DFT results

Compound	Space group	Case	Functional	Result
ordered LuTa₀.₅Nb₀.₅O₄	P2	-	PBEsol	hole effective mass mh* harmonically averaged over directions 1.721 m_e
Cd₂PI	R3m	(11-20) slab, 4.3-Å-thick slab	PBEsol	mean nearest-neighbour distance 2.539 Å; distance between the top and bottom atomic planes of the slab 3.035 Å; shortest interatomic distance 2.440 Å